Calculated properties

| Compound | Symmetry | Case | Method | Remark | Spin-up minus spin-down p occupation in the atom's PAW sphere [electrons] |
|---|---|---|---|---|---|
| HfO2 (hafnia) | Pca21 | O_i-Si_Hf complex, charge -1, spin 1/2, about C1 symmetry, nucleus: O with 3 Hf at 2.03 to 2.14 Å, 4.55 Å from the atom with the most spin | HSE06 hybrid DFT | this charge is never the stable one; the electron may be partly the host's own | 0.014 |
| theta-aluminum oxide | - | H_i-V_Al complex, charge +1, spin 3/2, on the Al site with 4 O at a mean 1.77 Å, about Cs symmetry, nucleus: O with 3 Al at 1.80 to 1.94 Å, 3.0 Å from the atom with the most spin, mean of 2 alike | HSE06 hybrid DFT | - | 0.411 |